DFT-r2SCAN gives the Pt_Ni + H_i defect complex in nickel silicide (NiSi) (space group #62) (MnP type structure, 96-site supercell, 2.16 Å apart, sharing no host neighbours, H beside 2 Ni) a shortest hydrogen-nickel distance of 1.58 angstrom.